Simulation summary

Si0.5Ge0.5(100) with every Si–Ge dimer saturated by OH (on Si) and H (on Ge), adjacent dimers in a row oppositely oriented, C atom (in CH3; bonded to 3 H, and to Si of the surface) of reacted AlMe3 (split into C2H7AlO (with OH from the slab, with no bond to the surface) and CH3 (on Si)), adsorbate coverage of 0.82 per nm² by HSE06 ΔSCF on r²SCAN+rVV10 geometries (remark: its lab check passed, but had no case like this; one random arrangement of the alloy; other products may be lower) -> C 1s BE (vs. E_vac of the adsorbate-free surface, one-point calibration to experiment) 288.57 eV
the gas-phase ion-pair formation e⁻ + Zr(OMe)4(SMe2) → Zr(OMe)4⁻ + Me2S⁺ + e⁻ by ωB97M-V//ωB97X-D3(BJ) (remark: not checked against measurements) -> thermochemical threshold Eth(0 K) 9.49 eV
acetylacetone (enol) adsorbed on bare α-Al2O3(1-102), non-dissociative adsorption, θ = 0.82 nm⁻² by r²SCAN+rVV10 (remark: at best metastable, as a reacted form is lower in r2SCAN+rVV10) -> E_ads (negative for stable adsorption) -2.14 eV
Ti2AlC (P63/mmc), Rh on Al's site by r2SCAN meta-GGA -> QTAIM atomic charge q(Rh) -1.85 e, local magnetic moment on Rh 0.04 Bohr magnetons, relaxation volume -3.9 Å³, d_min(Rh-Ti) 2.85 Å, d_min(Rh-Al) 2.96 Å
amorphous indium gallium zinc oxide with an atomic ratio of In:Ga:Zn = 1:3:6, O atom (bonded to 2 Ga and 1 Zn; 2.84 Å from the defect) at an O vacancy (charge +2; the missing O was bonded to 1 Ga and 3 Zn; nearest metals Zn at 2.2 Å, Ga at 2.3 Å, Zn at 2.5 Å, Zn at 2.6 Å and Ga at 3.1 Å) by HSE06 on r²SCAN geometries (remark: such values missed their lab check; a learned potential made the glass; includes a lasting rearrangement of the glass) -> C_Q(¹⁷O) 4.38 MHz
TiN(111) slab capped by a complete layer of NH in place of the next N plane, Cl atom (bonded to Zr; accepting an H bond from N; one of 4 alike) of intact adsorbed ZrCl4, adsorbate coverage of 1.08 per nm² by RPBE ΔSCF on r²SCAN+rVV10 geometries (remark: its lab check passed, but had no case like this; an idealized termination) -> BE(Cl 2p3/2) relative to the Fermi edge with single-line experimental calibration 197.90 eV
Nb diffusion in bulk Rh by DFT (PBEsol) (remark: the same calculation in r2SCAN missed its lab check) -> ΔE_sub of Nb relative to the most stable Nb state there 0.00 eV, relative energy of the substitutional Nb–vacancy pair on Rh sites, referenced to the most stable Nb state there 1.94 eV
tetragonal (P42/nmc) HfO2 with Y on 6.25% of the cation sites and compensating vacancies on 1.56% of the O sites, with the dopants filling adjacent cation planes in turn, normal to the polar phase's c axis, stress-free, Hf30Y2O63 cell by HSE06 on r²SCAN+rVV10 geometries (remark: not checked against measurements) -> computed E_gap (counting any defect levels) 6.09 eV
the reaction SiH3CH3* → CH3* + SiH3* on Ru/Si-terminated CsCl-type RuSi(110) precovered with 7.2 Cl per nm², 0.97 nm² cell by harmonic transition-state theory on rev-vdW-DF2 (remark: this method missed its lab check on clean surfaces' barriers; the barrier may be too high, as the path starts above the reactants' lowest state; the surface itself rearranges; the layer rearranges into a higher form than its reference, and a lower one may exist) -> log10 of the reactive sticking coefficient at 300 °C, neglecting site blocking by the layer -9.3
H-covered 3C-SiC(001)-2×1, reaction SiH2(g) + H* → SiH3* (insertion in a surface bond) at a surface Si atom, 1.52 nm² cell by r²SCAN+rVV10 (remark: not checked against measurements; no saddle was found; the barrier from the intact adsorbed state is unknown) -> Ea from the start of the path 0.00 eV
2H-moly disulfide, Cl-on-S substitution adjacent to a vacancy on the Mo sublattice (Cl_S–V_Mo), 2H polytype, at the measured lattice, charge -3, atom: S with 2 Mo at 2.35 to 2.36 Å, 2.5 Å from the defect by PBEsol ΔSCF on r²SCAN geometries (remark: such values missed their lab check, which had only other elements) -> S 2p BE shift vs. pristine crystal -2.30 eV
Pca2₁ Hf0.5Zr0.5O2 with Ga on 3.12% and P on 3.12% of the cation sites, zero stress, single Hf15Zr15GaPO64 SQS, homogeneous polarization switching via the tetragonal phase by r²SCAN+rVV10 (remark: the tetragonal structure is distorted) -> VTS per cation 33.45 Å³, computed E_gap (at the transition state) 4.52 eV
clean GaAs(110) surface, surface Ga atom (bonded to 3 As, and to O of the adsorbate; 0.5 Å below the adsorbate-free surface's top heavy atom) beside intact adsorbed iPrOH, adsorbate coverage of 0.74 per nm² by r²SCAN on r²SCAN+rVV10 geometries -> ground-state partial charge on Ga from Bader analysis 0.86 e, atoms-in-molecules (AIM) charge on Ga with the core vacancy present and its charge counted 0.83 e
non-crystalline In-Zn oxide of metal composition In:Zn = 5:1, H atom (neighbours In at 1.77 Å (which has 5 O), In at 2.28 Å (6 O); nearest O at 2.25 and 2.55 Å) at an O vacancy holding two H (charge 0; as two H on metals; the missing O was bonded to 2 In and 1 Zn; nearest metals Zn at 1.9 Å, In at 2.2 Å, In at 2.4 Å, Zn at 3.2 Å and In at 3.4 Å) by HSE06 on r²SCAN geometries (remark: such values missed their lab check, which had only other elements; a learned potential made the glass; the structure isn't a minimum in HSE06) -> ²H QCC (C_Q) 0.046 MHz, asymmetry parameter η of the electric field gradient tensor 0.40
amorphous SiO2 with 1.4 free OH groups per square nanometre, reaction Si(HCOO)4* + 4 H* (on O) → Si vacancy holding 4 H + Si(HCOO)4(g) at a top Si atom (originally bonded to 4 O), 1.45 nm^2 surface supercell by HSE06-D3(BJ)//r²SCAN+rVV10 (remark: not checked against measurements; a state may be metastable; another Si also takes a fifth neighbour, which the equation doesn't show; one patch of a glass that a learned potential made; the site is in a strained three-membered ring; the surface is metastable, as it has a lower form) -> energy change on desorption of the etch product 1.97 eV
oxygen-vacancy–hydrogen complex near the interface of an amorphous ZrO2 film on amorphous SiO2, depth in a-ZrO2 = 0.3 Å, relative to interface 1 by HSE06 hybrid DFT (remark: one site in one model; a metastable level; the glass itself may hold the carrier; this method missed its lab check) -> thermodynamic transition level ε(+1/0) relative to the valence band maximum of amorphous ZrO2 4.57 eV
bare In0.5Ga0.5As(110), C atom (bonded to 2 O and C) of intact adsorbed acetic acid, coverage 0.69 per nm² by PBEsol ΔSCF on r²SCAN+rVV10 geometries (remark: not checked against measurements; the alloy is an ordered stand-in; less sure, as electrons probably drifted into a level that the hole pulls down) -> C 1s core-level shift with respect to C bound to 2 O and another C in gaseous AcOH -1.94 eV
SiHI2 adsorbed on Si-terminated IrSi(011) (b < a < c) precovered with 8.3 I nm⁻², cell cross-section 1.57 nm^2 by r²SCAN+rVV10//rev-vdW-DF2 (remark: the same calculation in rev-vdW-DF2 missed its lab check on clean surfaces; the layer rearranges into a higher form than its reference, and a lower one may exist; an adsorbed state may be short-lived) -> formation energy w.r.t. HI(g) + SiH4(g) + H2(g) -0.54 eV, ΔΔE_ads vs. clean surface (positive = weaker binding) 3.24 eV
sublimation Er2(OtBu)2(C5H5)4(s) → Er2(OtBu)2(C5H5)4(g), crystal of discrete molecules packed in P21/c, 2 f.u. in the primitive cell by r²SCAN+rVV10//rev-vdW-DF2 (remark: the same calculation in rev-vdW-DF2 missed its lab check on differences between like compounds) -> static sublimation energy without vibrational contributions 179.9 kJ mol⁻¹, sublimation enthalpy ΔH_sub at 298 K 175.8 kJ mol⁻¹
Al(CH3)2 adsorbed on the N(CH3)2-precovered Al-terminated Al3Ta(110) surface (3.6 N(CH3)2/nm²), cell cross-section 1.4 nm^2 by optB88-vdW//rev-vdW-DF2 (remark: the same calculation in rev-vdW-DF2 missed its lab check on clean surfaces; the layer rearranges into a higher form than its reference, and a lower one may exist) -> formation energy relative to Al(s), CH4(g) and H2(g) 0.64 eV, ΔΔE_ads vs. clean surface (positive = weaker binding) 0.09 eV
clean Cu(100), Cl atom (bonded to Zr, and to Cu of the surface; one of 4 alike) of intact adsorbed ZrCl4, adsorbate coverage of 0.99 per nm² by RPBE ΔSCF on r²SCAN+rVV10 geometries (remark: its lab check passed, but had no case like this) -> BE(Cl 2p3/2) relative to the Fermi edge with single-line experimental calibration 198.64 eV
bare β-Ga2O3(010), etch step CHF3(g) → CF2 (near the surface, with no covalent bond to it) + F (on 2 Ga) + H (on 1 O) (CHF3 breaking its C-F bond), 1.37 nm² cell by HSE06-D3(BJ)//r²SCAN+rVV10 (remark: other bonds change too; the surface is metastable, as it has a lower form) -> computed thin-slab band gap including surface states at the transition state 3.07 eV
second intermediate that forms as the HF2⁻ ion splits the Si–N bond of an aqueous Si(OH)3-NHSiH3 cluster used to model Si3N4, 4 further explicit waters, etchant at 1 mol/L, associative path; at this point: adduct by B3LYP-D4/C-PCM -> length of the Si–N bond to the leaving group 1.979 Å, internuclear separation R(Si–F) of the new bond 1.708 Å, angle between the newly formed bond and the leaving-group bond 175 degrees
zinc-blende CdTe (F-43m), I on Te's site next to a vacancy of Cd, charge -1, atom: Te with 3 Cd at 2.77 to 2.79 Å, 2.5 Å from the defect by PBEsol ΔSCF on r²SCAN geometries (remark: such values missed their lab check, which had only other elements) -> Te 3d BE shift vs. pristine crystal -0.65 eV
rearranged form of bare monoclinic HfO2(001), then modified (O replaced by S: 2.8 per nm²), recoil ejection of Hf from the surface, kick along the outward normal to the Hf atom, which has 4 Hf-O and 2 Hf-S bonds to the surface and lies 1.16 Å below the highest atom, 1.06 nm² cell at 0 K by r²SCAN molecular dynamics (remark: not checked against measurements) -> residual outward E_trans of escaped HfOS (est., E_recoil = 16.98 eV) 0.46 eV, residual outward E_trans of escaped HfOS (est., E_recoil = 19.61 eV) 2.62 eV, residual outward E_trans of escaped HfOS (est., E_recoil = 30.97 eV) 11.93 eV
Ni(acac)2 adsorbed on Al-terminated Ni2Al3(10-11), acac: acetylacetonate by optB88-vdW//rev-vdW-DF2 (remark: the same calculation in rev-vdW-DF2 missed its lab check) -> adsorption energy (negative values indicate binding) -5.76 eV, formation energy taking Ni(s), CH4(g), H2O(g) and H2(g) as the reference states 5.02 eV
aluminium nitride (AlN), Ge-on-Al substitution adjacent to a Ti-on-Al substitution (Ge_Al–Ti_Al), charge +1, spin 1/2, about Cs symmetry, nucleus: Ge with 4 N at 1.86 to 1.89 Å, part of the defect, 3.24 Å from the atom with the most spin by PBEsol on HSE06 geometries (remark: the isotropic part lacks core polarization) -> a_iso(⁷³Ge) -41.3 MHz, uniaxial part (A∥ − A_iso)/2 of the Ge-73 hyperfine tensor -0.94 MHz
amorphous indium gallium zinc oxide with an atomic ratio of In:Ga:Zn = 5:1:6, O atom (bonded to 2 In and 2 Zn; 3.80 Å from the defect) at interstitial H (charge -1; as H on metal; nearest metals Zn at 1.6 Å, In at 2.0 Å, Zn at 2.4 Å, Zn at 2.6 Å and Zn at 3.2 Å) by r2SCAN meta-GGA (remark: such values missed their lab check; a learned potential made the glass; usually not the lowest form at this charge; includes a lasting rearrangement of the glass) -> C_Q(¹⁷O) 2.52 MHz, asymmetry parameter η of the electric field gradient tensor 0.81
gaseous V(SMe)4, name: tetrakis(methanethiolato)vanadium by r²SCAN-D4//ωB97X-D3(BJ) (remark: not checked against measurements; the double hybrid and the other functionals disagree) -> vertical ionization energy 7.43 eV, first adiabatic ionization energy 7.07 eV
reaction TaH3Cp2* → TaH3(Cp)* + (Cp)* on N-terminated ε-TaN(10-11) by harmonic transition-state theory on r²SCAN+rVV10//rev-vdW-DF2 (remark: the same calculation in rev-vdW-DF2 missed its lab check on barriers; an adsorbate's ring lies on the surface, and has nearly left its metal; it probably has a faster way to split) -> log10 k_fwd (s⁻¹) at 200 °C 8.0, log10 k_fwd (s⁻¹) at 300 °C 9.0, log10 k_fwd (s⁻¹) at 400 °C 9.7
protolytic elimination of HBr from SiBr2(OCH3)2 + CH3OH to form SiBr(OCH3)3 in the gas phase by PW6B95-D3(BJ)//ωB97X-D3(BJ) (remark: the same calculation in ωB97M-V missed its lab check on activation energies) -> enthalpy of the singlet transition state relative to the separated reactants at 298 K 42.2 kJ mol⁻¹
tetragonal dititanium nitride (Ti2N) (P42/mnm, #136), Cl_i diffusion, host N pushed off its site and replaced by Cl in the relaxed initial state by RPBE on rescaled r²SCAN geometries (remark: not checked against measurements; the lowest interstitial has a host atom off its site, which may take a high barrier to reach; in the undisturbed crystal it would dissolve less, bind to vacancies more strongly and perhaps move faster; reaching this path from the most stable site may cost more) -> classical energy barrier to three-dimensional migration (no ZPE) 2.48 eV, ZPE-corrected 3D migration barrier (ZPE from r2SCAN) 2.47 eV